Calculated properties

reconstructed variant of F-bearing amorphous SiO₂, one impact of a neutral 25 eV Xe atom, θ = 0°, impact point 0.1 Å from the uppermost Si atom, impact parameter 0.89 Å to an F at +0.8 Å and 0.10 Å to an Si at −0.4 Å relative to the top, Ts = 0 K, depth positive below the highest host atom, negative above by r2SCAN molecular dynamics (remark: one trajectory, not a mean; a learned potential made the glass) -> distance of the incident particle from the nearest target atom 101.4 fs into the simulation 2.64 Å, distance of the incident particle from the nearest target atom 184 fs into the simulation 3.05 Å, distance of the incident particle from the nearest target atom 267.2 fs into the simulation 2.68 Å, distance of the incident particle from the nearest target atom 392.2 fs into the simulation 3.62 Å, distance of the incident particle from the nearest target atom 472.9 fs into the simulation 4.01 Å
Si(100)-(2×1), with one F on each dimer atom, one impact of a neutral 50 eV Ar atom, incident along the normal, on a line that passes 1.28 Å from F 1.5 Å above the top and 1.26 Å from Si at the top, slab at 0 K, depths below the host's highest atom, negative above it by r2SCAN molecular dynamics (remark: one trajectory, not a mean) -> distance of the incident particle from the nearest target atom 27.9 fs into the simulation 1.96 Å, distance of the incident particle from the nearest target atom 33.6 fs into the simulation 1.57 Å, distance of the incident particle from the nearest target atom 34.9 fs into the simulation 1.55 Å, distance of the incident particle from the nearest target atom 70.4 fs into the simulation 2.37 Å, distance of the incident particle from the nearest target atom 159 fs into the simulation 2.80 Å, distance of the incident particle from the nearest target atom 258 fs into the simulation 2.54 Å